DFT results

| formula | symmetry | theory | electron effective mass [m_e] |
|---|---|---|---|
| tetragonal Be₂CuGaS₄ | I4̄2m, tetragonal | r²SCAN+D4 | 0.51 |
| monoclinic SrGeN₂O₈ | C2/m, monoclinic | r²SCAN+D3(BJ)-ATM | 0.66 |